Simulation summary

At the r2SCAN meta-GGA level, hexagonal Cd1 Mg1 Se2 (P-6m2) shows a calculated smallest direct gap of 1.099 eV.
At the M06-SX level, cubic As1 F6 Li1 Rb2 (Fm-3m) (-3.6% uniaxial deformation along [001], cell otherwise fixed) shows a calculated smallest direct gap of 6.974 eV.
At the HSE06 hybrid DFT level, 27R-SiC shows a calculated smallest direct gap of 4.238 eV. Measurements on SiC (3C, F-43m) find a smallest direct gap of 6.0 eV (298 K).
At the BEEF-vdW level, tetragonal Cl2 Rb1 (I4/mmm) ((110) in-plane biaxial strain of +3%, no out-of-plane cell relaxation) shows a calculated smallest direct gap of 2.967 eV.